Relaxed structures from a DFT study of C on Si's site next to Ti on Si's site in SiC (P63mc)

They can include metastable forms and reference structures, such as a clean host or a free molecule. Learned potentials proposed many of the starting structures, and made any amorphous part.

A periodic cell (C201Si198Ti), relaxed in DD-r2SCAN (15.1% exact exchange):
400
Lattice="15.3472 0 0 -7.6736 13.291 0 0 0 20.0951" pbc="T T T"
Si 0 0 0
Si 3.07 0.001 0
Si 9.208 0.002 -0.002
Si 12.276 0.001 0.001
Si 1.535 2.658 -0.001
Si 10.742 2.659 -0.002
Si 13.811 2.658 0
Si 0 5.317 0
Si 3.07 5.316 -0.002
Si 6.139 5.316 -0.002
Si 9.208 5.316 -0.002
Si 12.276 5.316 -0.002
Si -4.605 7.974 -0.001
Si -1.535 7.975 -0.001
Si 1.535 7.975 -0.001
Si 4.604 7.974 0
Si 7.673 7.974 0
Si -6.139 10.633 0
Si -3.07 10.634 -0.001
Si 3.069 10.634 0
Si 6.138 10.633 0.001
C 0 0 1.884
C 3.07 0 1.886
C 6.138 0 1.882
C 9.207 0.002 1.885
C 12.276 0.002 1.888
C 1.536 2.658 1.884
C 4.604 2.659 1.882
C 7.673 2.658 1.884
C 10.742 2.659 1.885
C 13.811 2.658 1.887
C 0 5.317 1.884
C 3.07 5.316 1.884
C 6.138 5.316 1.883
C 9.208 5.316 1.884
C 12.276 5.316 1.885
C -1.535 7.975 1.883
C 1.535 7.975 1.884
C 4.604 7.974 1.886
C 7.673 7.973 1.886
C 10.742 7.974 1.884
C -6.139 10.632 1.885
C -3.07 10.634 1.885
C 0 10.634 1.883
C 3.069 10.634 1.885
C 6.138 10.633 1.885
Si 0.001 1.772 2.512
Si 3.071 1.773 2.514
Si 6.137 1.771 2.51
Si 9.209 1.773 2.515
Si 12.274 1.775 2.519
Si -1.535 4.431 2.512
Si 1.535 4.43 2.513
Si 4.604 4.43 2.514
Si 7.672 4.431 2.512
Si 10.741 4.429 2.516
Si -3.07 7.089 2.511
Si 0 7.089 2.512
Si 3.069 7.089 2.513
Si 6.138 7.087 2.516
Si 9.208 7.087 2.515
Si -4.604 9.746 2.514
Si -1.535 9.748 2.512
Si 1.534 9.748 2.513
Si 4.603 9.747 2.514
Si 7.673 9.746 2.514
Si -6.138 12.405 2.513
Si -3.068 12.406 2.515
Si -0.001 12.407 2.513
Si 3.067 12.406 2.516
Si 6.139 12.405 2.513
C 0.002 1.771 4.402
C 3.073 1.773 4.407
C 6.136 1.771 4.399
C 9.209 1.775 4.408
C 12.272 1.777 4.416
C -1.534 4.431 4.402
C 1.535 4.43 4.403
C 4.604 4.429 4.406
C 7.672 4.431 4.401
C 10.741 4.43 4.412
C -3.07 7.09 4.4
C 0 7.089 4.403
C 3.069 7.088 4.404
C 6.138 7.084 4.409
C 9.208 7.085 4.408
C -4.604 9.746 4.405
C -1.535 9.748 4.402
C 1.534 9.748 4.403
C 4.602 9.747 4.406
C 7.673 9.745 4.404
C -6.138 12.404 4.404
C -3.067 12.406 4.408
C -0.002 12.407 4.404
C 3.065 12.408 4.409
C 6.139 12.405 4.402
Si 0.001 -0.001 5.024
Si 3.071 0 5.026
Si 6.142 0.004 5.032
Si 9.2 0.004 5.031
Si 12.278 -0.001 5.024
Si -1.532 2.658 5.022
Si 1.537 2.658 5.025
Si 4.608 2.659 5.032
Si 7.668 2.658 5.012
Si 10.736 2.664 5.048
Si -3.068 5.32 5.021
Si 0 5.317 5.024
Si 3.069 5.316 5.025
Si 6.138 5.31 5.034
Si 9.204 5.312 5.032
Si -4.604 7.973 5.026
Si -1.535 7.976 5.023
Si 1.534 7.975 5.024
Si 4.603 7.973 5.027
Si 7.673 7.973 5.026
Si -6.139 10.632 5.025
Si -3.068 10.633 5.026
Si -0.001 10.634 5.024
Si 3.067 10.634 5.028
Si 6.139 10.632 5.024
C 3.071 -0.001 6.91
C 6.145 0.009 6.924
C 9.192 0.009 6.92
C -1.527 2.656 6.903
C 1.541 2.658 6.909
C 4.613 2.659 6.922
C 7.66 2.655 6.88
C -3.068 5.324 6.9
C 0.001 5.317 6.909
C 3.07 5.315 6.908
C 6.14 5.303 6.926
C 9.199 5.308 6.921
C -1.534 7.977 6.906
C 1.534 7.976 6.908
C 4.603 7.972 6.912
C 7.672 7.973 6.91
C 10.742 7.969 6.912
C -6.138 10.63 6.909
C -3.067 10.634 6.912
C -0.002 10.635 6.906
C 3.065 10.637 6.914
C 6.139 10.631 6.908
C -7.671 13.29 6.908
C 4.609 13.289 6.904
C 10.729 2.666 6.966
Si 1.537 0.885 7.537
Si 4.602 0.885 7.544
Si 10.743 0.862 7.535
Si 13.816 0.886 7.536
Si 0.008 3.544 7.538
Si 3.078 3.544 7.538
Si 12.301 3.56 7.532
Si -1.533 6.208 7.537
Si 1.537 6.203 7.537
Si 4.606 6.195 7.54
Si 7.669 6.204 7.545
Si 10.738 6.191 7.537
Si -3.069 8.859 7.538
Si 0 8.864 7.536
Si 3.068 8.862 7.538
Si 6.138 8.86 7.538
Si 9.208 8.858 7.538
Si -4.604 11.518 7.538
Si -1.532 11.526 7.539
Si 1.526 11.526 7.54
Si 4.606 11.516 7.539
Si 7.675 11.517 7.537
Si 7.667 0.927 7.566
Si 6.162 3.523 7.569
Si 9.138 3.537 7.566
C 10.751 0.77 9.398
C 1.539 0.885 9.427
C 4.595 0.882 9.431
C 13.819 0.884 9.426
C 0.032 3.544 9.428
C 3.105 3.544 9.427
C 12.381 3.602 9.391
C -1.524 6.221 9.427
C 1.542 6.204 9.427
C 4.619 6.176 9.428
C 7.66 6.219 9.432
C 10.722 6.159 9.427
C -3.072 8.859 9.428
C 0.001 8.869 9.426
C 3.069 8.863 9.428
C 6.139 8.858 9.427
C 9.208 8.856 9.428
C -4.604 11.517 9.427
C -1.523 11.549 9.428
C 1.508 11.541 9.428
C 4.615 11.504 9.428
C 7.677 11.515 9.427
C 7.66 1.088 9.491
C 6.273 3.444 9.496
C 8.904 3.486 9.468
Si -1.507 2.66 10.048
Si 1.561 2.656 10.049
C 7.627 2.671 10.046
Ti 10.697 2.667 9.967
Si -3.054 5.329 10.049
Si 0.007 5.319 10.047
Si 3.077 5.313 10.048
Si -1.53 7.984 10.049
Si 1.535 7.977 10.048
Si 4.609 7.965 10.047
Si 10.735 7.958 10.048
Si -6.136 10.629 10.048
Si -3.066 10.643 10.048
Si -0.005 10.639 10.05
Si 3.063 10.645 10.047
Si 6.143 10.625 10.05
Si -7.668 13.288 10.048
Si 6.146 0.048 10.055
Si 9.179 0.038 10.057
Si 4.639 2.644 10.058
Si 6.163 5.281 10.055
Si 9.15 5.287 10.058
Si 7.67 7.978 10.052
Si -4.605 13.287 10.05
Si 4.62 13.271 10.052
C 7.659 2.662 11.723
C 6.136 0 11.931
C 9.205 0 11.931
C -1.528 2.658 11.932
C 1.54 2.657 11.933
C 4.598 2.656 11.933
C -3.065 5.321 11.932
C 0.002 5.317 11.931
C 3.069 5.317 11.931
C 6.135 5.318 11.93
C 9.205 5.319 11.933
C -1.534 7.978 11.933
C 1.535 7.976 11.932
C 4.604 7.974 11.93
C 7.673 7.976 11.934
C 10.742 7.97 11.931
C -6.138 10.631 11.932
C -3.069 10.634 11.931
C -0.002 10.634 11.933
C 3.067 10.636 11.93
C 6.141 10.631 11.933
C -7.672 13.29 11.932
C -4.605 13.289 11.933
C 4.609 13.288 11.933
C 10.748 2.661 11.983
Si 6.149 1.782 12.51
Si 9.186 1.784 12.503
Si 7.669 4.413 12.51
Si 0.005 1.772 12.56
Si 3.07 1.769 12.562
Si 12.283 1.77 12.559
Si -1.532 4.431 12.56
Si 1.536 4.43 12.56
Si 4.603 4.429 12.557
Si 10.744 4.436 12.559
Si -3.067 7.09 12.562
Si 0 7.09 12.56
Si 3.069 7.089 12.559
Si 6.139 7.089 12.558
Si 9.205 7.089 12.56
Si -4.604 9.745 12.558
Si -1.535 9.748 12.562
Si 1.534 9.749 12.559
Si 4.603 9.747 12.557
Si 7.674 9.746 12.563
Si -6.138 12.403 12.561
Si -3.071 12.406 12.559
Si -0.003 12.406 12.557
Si 3.069 12.409 12.557
Si 6.141 12.403 12.563
C 6.15 1.78 14.417
C 9.189 1.78 14.416
C 4.602 4.431 14.445
C 7.672 4.415 14.417
C 10.745 4.439 14.449
C 3.069 7.089 14.449
C 6.139 7.088 14.448
C 9.206 7.089 14.449
C -4.604 9.746 14.449
C 1.534 9.748 14.449
C 4.603 9.747 14.448
C -3.069 12.406 14.448
C -0.001 12.404 14.445
C 3.068 12.409 14.447
C 0.002 1.771 14.451
C 3.071 1.771 14.45
C 12.282 1.77 14.451
C -1.534 4.43 14.45
C 1.535 4.43 14.45
C -3.069 7.091 14.451
C 0 7.089 14.451
C -1.535 9.748 14.451
C 7.673 9.747 14.452
C -6.139 12.404 14.451
C 6.14 12.404 14.452
Si 10.737 2.659 15.049
Si 0.001 0 15.072
Si 3.07 0 15.071
Si 6.141 0.006 15.057
Si 9.203 0.007 15.056
Si 12.278 0 15.071
Si -1.534 2.657 15.071
Si 1.536 2.658 15.071
Si 4.609 2.658 15.057
Si 7.671 2.658 15.06
Si -3.069 5.318 15.071
Si 0 5.316 15.071
Si 3.069 5.317 15.069
Si 6.141 5.311 15.057
Si 9.204 5.313 15.058
Si -4.605 7.974 15.071
Si -1.535 7.976 15.072
Si 1.535 7.976 15.071
Si 4.604 7.975 15.07
Si 7.673 7.974 15.071
Si -6.139 10.632 15.072
Si -3.07 10.634 15.07
Si 0 10.634 15.07
Si 3.069 10.635 15.069
Si 6.138 10.632 15.072
C 6.139 0.004 16.945
C 9.208 0.005 16.945
C 4.607 2.657 16.946
C 7.673 2.659 16.947
C 10.739 2.657 16.942
C 6.141 5.315 16.945
C 9.204 5.315 16.946
C 0 0 16.956
C 3.069 0 16.955
C 12.277 0 16.955
C -1.534 2.658 16.956
C 1.535 2.658 16.955
C -3.07 5.317 16.955
C 0 5.317 16.956
C 3.07 5.316 16.953
C -4.605 7.975 16.955
C -1.535 7.975 16.956
C 1.535 7.975 16.955
C 4.604 7.975 16.954
C 7.673 7.975 16.955
C -6.139 10.633 16.956
C -3.07 10.633 16.954
C 0 10.635 16.953
C 3.069 10.634 16.954
C 6.138 10.633 16.956
Si 1.535 0.886 17.584
Si 4.605 0.887 17.579
Si 7.673 0.888 17.577
Si 10.742 0.888 17.578
Si 13.812 0.886 17.584
Si 0 3.544 17.584
Si 3.071 3.544 17.579
Si 6.14 3.544 17.578
Si 9.207 3.543 17.576
Si 12.275 3.543 17.578
Si -1.535 6.202 17.584
Si 1.535 6.203 17.583
Si 4.606 6.202 17.579
Si 7.673 6.201 17.58
Si 10.74 6.201 17.579
Si -3.07 8.861 17.583
Si 0 8.862 17.583
Si 3.069 8.862 17.583
Si 6.139 8.861 17.584
Si 9.207 8.86 17.584
Si -4.605 11.519 17.584
Si -1.535 11.522 17.579
Si 1.535 11.523 17.579
Si 4.604 11.52 17.584
Si 7.673 11.519 17.584
C 1.535 0.886 19.474
C 4.604 0.887 19.471
C 7.673 0.887 19.47
C 10.742 0.887 19.471
C 13.812 0.886 19.475
C 0 3.544 19.475
C 3.07 3.544 19.471
C 6.139 3.544 19.47
C 9.208 3.544 19.47
C 12.276 3.543 19.471
C -1.536 6.202 19.475
C 1.535 6.203 19.474
C 4.605 6.202 19.471
C 7.673 6.202 19.472
C 10.741 6.202 19.471
C -3.07 8.861 19.474
C 0 8.862 19.474
C 3.07 8.862 19.474
C 6.139 8.861 19.475
C 9.207 8.86 19.474
C -4.605 11.519 19.474
C -1.535 11.52 19.47
C 1.535 11.521 19.471
C 4.604 11.52 19.475
C 7.673 11.519 19.475
Si 6.139 0.001 20.092
Si 4.604 2.659 20.092
Si 7.674 2.658 20.092
Si 0 10.635 20.093

A periodic cell (C201Si198Ti, charge -1, net moment 1 μB), relaxed in DD-r2SCAN (15.1% exact exchange):
400
Lattice="15.3472 0 0 -7.6736 13.291 0 0 0 20.0951" pbc="T T T"
Si 0 0 -0.001
Si 3.07 0.001 0
Si 9.208 0.002 -0.002
Si 12.276 0.002 0.001
Si 1.535 2.658 -0.001
Si 7.674 2.658 -0.002
Si 10.742 2.659 -0.001
Si 13.81 2.658 0.001
Si 0 5.317 0.001
Si 3.07 5.316 -0.001
Si 6.138 5.316 -0.001
Si 9.208 5.315 0
Si 12.276 5.315 0
Si -1.535 7.975 0
Si 1.535 7.975 0
Si 4.604 7.974 0
Si 7.673 7.973 0.001
Si 10.742 7.974 0
Si -6.139 10.632 0
Si -3.07 10.633 -0.001
Si 3.069 10.634 0
Si 6.138 10.633 0
C 0.001 -0.001 1.882
C 3.07 0 1.885
C 6.138 -0.001 1.88
C 9.207 0.001 1.884
C 12.276 0.001 1.887
C 1.536 2.658 1.884
C 4.604 2.658 1.882
C 7.673 2.657 1.884
C 10.742 2.658 1.885
C 13.811 2.657 1.886
C 0 5.316 1.884
C 3.07 5.316 1.884
C 6.138 5.315 1.884
C 9.208 5.314 1.886
C 12.276 5.315 1.886
C -1.535 7.974 1.883
C 1.535 7.974 1.884
C 4.604 7.973 1.886
C 7.673 7.972 1.887
C 10.742 7.973 1.885
C -6.139 10.631 1.885
C -3.07 10.633 1.884
C 0 10.633 1.882
C 3.069 10.633 1.884
C 6.138 10.631 1.884
Si 0.001 1.771 2.513
Si 3.071 1.772 2.515
Si 6.137 1.77 2.511
Si 9.21 1.773 2.518
Si 12.273 1.774 2.522
Si -1.535 4.43 2.515
Si 1.535 4.43 2.514
Si 4.605 4.429 2.516
Si 7.673 4.43 2.515
Si 10.741 4.427 2.522
Si -3.07 7.088 2.513
Si 0 7.088 2.514
Si 3.069 7.088 2.514
Si 6.138 7.085 2.518
Si 9.208 7.085 2.518
Si -4.604 9.745 2.515
Si -1.535 9.746 2.513
Si 1.534 9.747 2.514
Si 4.603 9.746 2.515
Si 7.673 9.745 2.515
Si -6.138 12.404 2.514
Si -3.068 12.405 2.515
Si -0.002 12.406 2.512
Si 3.067 12.406 2.517
Si 6.139 12.404 2.512
C 0.003 1.769 4.4
C 3.073 1.771 4.406
C 6.136 1.769 4.397
C 9.209 1.774 4.409
C 12.272 1.775 4.416
C -1.534 4.429 4.402
C 1.535 4.429 4.403
C 4.604 4.428 4.407
C 7.671 4.429 4.402
C 10.741 4.426 4.415
C -3.07 7.089 4.4
C 0 7.087 4.403
C 3.069 7.087 4.404
C 6.138 7.083 4.41
C 9.208 7.082 4.409
C -4.604 9.743 4.405
C -1.535 9.746 4.401
C 1.534 9.747 4.403
C 4.603 9.746 4.405
C 7.674 9.743 4.403
C -6.137 12.402 4.403
C -3.067 12.404 4.407
C -0.004 12.404 4.4
C 3.065 12.406 4.406
C 6.141 12.402 4.398
Si 6.141 0.002 5.033
Si 9.198 0.002 5.031
Si -1.531 2.656 5.026
Si 1.537 2.656 5.026
Si 4.609 2.657 5.033
Si 7.669 2.656 5.017
Si -3.07 5.317 5.026
Si -0.001 5.315 5.028
Si 3.069 5.314 5.027
Si 6.14 5.308 5.038
Si 9.205 5.308 5.041
Si -1.535 7.974 5.025
Si 1.534 7.974 5.026
Si 4.604 7.972 5.029
Si 7.674 7.97 5.03
Si 10.743 7.969 5.03
Si -6.138 10.629 5.026
Si -3.069 10.631 5.028
Si -0.002 10.633 5.025
Si 3.067 10.635 5.029
Si 6.14 10.631 5.025
Si -7.672 13.289 5.025
Si -4.603 13.289 5.027
Si 4.607 13.288 5.023
Si 10.736 2.66 5.066
C 6.143 0.007 6.922
C 9.185 0.003 6.908
C -1.524 2.653 6.898
C 1.542 2.656 6.908
C 4.612 2.657 6.921
C 7.658 2.654 6.878
C -3.069 5.323 6.898
C 0.001 5.315 6.911
C 3.07 5.314 6.909
C 6.14 5.301 6.928
C 9.199 5.303 6.924
C -1.534 7.976 6.906
C 1.534 7.975 6.909
C 4.604 7.971 6.913
C 7.673 7.97 6.91
C 10.742 7.965 6.914
C -3.068 10.631 6.911
C -0.003 10.633 6.905
C 3.065 10.636 6.913
C 6.141 10.628 6.907
C 9.21 10.628 6.909
C -7.67 13.287 6.907
C -4.603 13.288 6.909
C 4.616 13.281 6.893
C 10.731 2.656 6.976
Si 10.743 0.844 7.538
Si 1.537 0.884 7.538
Si 4.602 0.884 7.544
Si 13.813 0.885 7.536
Si 0.008 3.54 7.542
Si 3.078 3.542 7.54
Si -1.535 6.205 7.541
Si 1.536 6.202 7.539
Si 4.607 6.194 7.541
Si 10.737 6.181 7.543
Si -3.07 8.856 7.539
Si -0.002 8.864 7.537
Si 3.068 8.862 7.539
Si 6.14 8.858 7.539
Si 9.209 8.854 7.54
Si -4.604 11.516 7.538
Si -1.532 11.525 7.539
Si 1.524 11.528 7.541
Si 4.608 11.517 7.54
Si 7.675 11.516 7.538
Si 7.669 0.927 7.566
Si 6.163 3.519 7.573
Si 9.137 3.532 7.599
Si 12.305 3.56 7.55
Si 7.672 6.2 7.551
C 10.752 0.726 9.36
C 1.541 0.883 9.428
C 4.594 0.88 9.431
C 13.821 0.882 9.425
C 0.05 3.543 9.43
C 3.105 3.543 9.427
C 12.446 3.624 9.379
C -1.518 6.232 9.43
C 1.543 6.206 9.427
C 4.617 6.178 9.428
C 7.657 6.224 9.435
C 10.721 6.153 9.43
C -3.072 8.857 9.429
C 0.002 8.871 9.427
C 3.069 8.863 9.428
C 6.14 8.857 9.428
C 9.209 8.854 9.429
C -4.604 11.515 9.427
C -1.525 11.547 9.428
C 1.503 11.536 9.427
C 4.622 11.497 9.427
C 7.679 11.513 9.427
C 7.655 1.085 9.489
C 6.253 3.442 9.498
C 8.852 3.494 9.462
Ti 10.698 2.695 9.918
Si 9.195 0.045 10.044
Si -1.498 2.664 10.045
Si 1.565 2.656 10.049
C 7.608 2.678 10.041
Si -3.045 5.318 10.042
Si 0.007 5.318 10.045
Si 3.077 5.313 10.047
Si 10.735 7.949 10.048
Si -1.527 7.986 10.049
Si 1.535 7.979 10.046
Si 4.609 7.966 10.046
Si -6.136 10.626 10.048
Si -3.065 10.641 10.047
Si -0.004 10.641 10.048
Si 3.063 10.65 10.042
Si 6.143 10.624 10.048
Si -7.672 13.289 10.046
Si -4.605 13.286 10.049
Si 4.604 13.276 10.04
Si 6.15 0.049 10.052
Si 4.634 2.644 10.058
Si 6.162 5.28 10.053
Si 9.143 5.263 10.05
Si 7.669 7.977 10.052
C 7.654 2.664 11.725
C 0.002 -0.001 11.932
C 6.135 0.001 11.93
C 9.208 0.008 11.925
C 12.28 0.003 11.928
C -1.525 2.658 11.934
C 1.542 2.657 11.934
C 4.596 2.656 11.935
C -3.064 5.324 11.933
C 0.003 5.319 11.932
C 3.069 5.317 11.932
C 6.134 5.32 11.931
C 9.202 5.322 11.933
C -1.533 7.981 11.935
C 1.535 7.978 11.932
C 4.603 7.976 11.93
C 7.672 7.979 11.935
C 10.742 7.971 11.932
C -6.138 10.631 11.933
C -3.069 10.634 11.931
C -0.002 10.638 11.933
C 3.067 10.64 11.928
C 6.14 10.634 11.933
C -4.606 13.289 11.933
C 10.749 2.681 12.008
Si 6.153 1.784 12.509
Si 9.202 1.8 12.493
Si 7.671 4.413 12.507
Si 0.001 1.774 12.559
Si 3.07 1.77 12.562
Si 12.267 1.784 12.551
Si -1.536 4.43 12.557
Si 1.535 4.43 12.558
Si 4.603 4.429 12.555
Si 10.743 4.432 12.562
Si -3.067 7.088 12.559
Si 0 7.09 12.558
Si 3.069 7.09 12.557
Si 6.139 7.089 12.556
Si 9.204 7.085 12.557
Si -4.604 9.744 12.556
Si 7.673 9.748 12.561
Si -1.533 9.751 12.561
Si 1.534 9.753 12.556
Si 4.602 9.751 12.554
Si -6.14 12.404 12.559
Si -3.069 12.407 12.557
Si 0.003 12.414 12.551
Si 3.069 12.418 12.55
Si 6.135 12.41 12.557
C 6.149 1.781 14.418
C 9.186 1.782 14.418
C 4.602 4.432 14.445
C 7.672 4.417 14.419
C 3.069 7.09 14.449
C 6.138 7.089 14.448
C 9.205 7.092 14.45
C -4.604 9.748 14.449
C 1.535 9.75 14.449
C 4.603 9.749 14.448
C -3.069 12.407 14.448
C -0.001 12.406 14.443
C 3.068 12.412 14.445
C 0.003 1.772 14.452
C 3.071 1.771 14.452
C 12.285 1.771 14.454
C -1.535 4.432 14.452
C 1.535 4.431 14.45
C 10.745 4.45 14.46
C -3.068 7.094 14.452
C 0 7.09 14.451
C -1.534 9.75 14.452
C 7.673 9.749 14.452
C -6.139 12.405 14.451
C 6.139 12.406 14.45
Si 10.737 2.664 15.042
Si 0 0.001 15.07
Si 3.07 0 15.069
Si 6.142 0.007 15.054
Si 9.204 0.012 15.052
Si 12.278 0.006 15.068
Si -1.535 2.658 15.069
Si 1.536 2.658 15.07
Si 4.61 2.659 15.056
Si 7.673 2.659 15.058
Si -3.07 5.321 15.072
Si -0.001 5.317 15.069
Si 3.069 5.317 15.068
Si 6.142 5.312 15.055
Si 9.206 5.315 15.059
Si -4.605 7.975 15.068
Si -1.535 7.977 15.07
Si 1.535 7.977 15.068
Si 4.604 7.976 15.067
Si 7.673 7.975 15.069
Si -6.139 10.633 15.07
Si -3.069 10.635 15.069
Si 0 10.637 15.066
Si 3.069 10.64 15.066
Si 6.138 10.636 15.069
C 6.139 0.005 16.945
C 9.208 0.005 16.945
C 4.607 2.658 16.946
C 7.672 2.66 16.948
C 10.739 2.659 16.942
C 6.141 5.316 16.946
C 9.202 5.317 16.95
C 0 0.001 16.956
C 3.069 0 16.955
C 12.277 0 16.955
C -1.534 2.66 16.957
C 1.535 2.659 16.956
C -3.068 5.319 16.958
C 0 5.318 16.956
C 3.07 5.317 16.953
C -4.605 7.975 16.955
C -1.534 7.976 16.956
C 1.535 7.976 16.955
C 4.604 7.976 16.954
C 7.672 7.975 16.955
C -6.139 10.633 16.956
C -3.07 10.634 16.954
C 0 10.636 16.953
C 3.069 10.635 16.953
C 6.138 10.634 16.955
Si 1.535 0.887 17.583
Si 4.605 0.888 17.578
Si 7.674 0.889 17.576
Si 10.742 0.89 17.576
Si 13.811 0.887 17.583
Si -0.001 3.545 17.584
Si 3.071 3.544 17.579
Si 6.14 3.545 17.578
Si 9.208 3.544 17.576
Si 12.274 3.544 17.577
Si -1.535 6.203 17.585
Si 1.535 6.204 17.582
Si 4.606 6.203 17.578
Si 7.672 6.202 17.581
Si 10.74 6.201 17.58
Si -3.07 8.861 17.583
Si 0 8.863 17.582
Si 3.069 8.863 17.582
Si 6.138 8.862 17.583
Si 9.207 8.861 17.583
Si -4.605 11.52 17.583
Si -1.535 11.523 17.577
Si 1.535 11.524 17.578
Si 4.603 11.522 17.583
Si 7.673 11.519 17.583
C 1.535 0.886 19.474
C 4.604 0.887 19.47
C 7.673 0.887 19.469
C 10.742 0.887 19.471
C 13.812 0.886 19.475
C 0 3.544 19.476
C 3.07 3.544 19.471
C 6.139 3.545 19.471
C 9.208 3.544 19.47
C 12.276 3.544 19.472
C -1.535 6.203 19.476
C 1.535 6.203 19.474
C 4.605 6.203 19.471
C 7.673 6.202 19.473
C 10.741 6.202 19.473
C -3.07 8.861 19.474
C 0 8.862 19.473
C 3.07 8.862 19.474
C 6.139 8.86 19.474
C 9.207 8.86 19.475
C -4.605 11.519 19.474
C -1.535 11.52 19.47
C 1.535 11.521 19.471
C 4.604 11.52 19.475
C 7.673 11.518 19.474
Si 6.139 0.001 20.092
Si 4.604 2.659 20.093
Si 0 10.635 20.092
